DFT results

Nb3Ni (Pm-3n), (211) surface, no spin by r2SCAN → work function φ 3.89 eV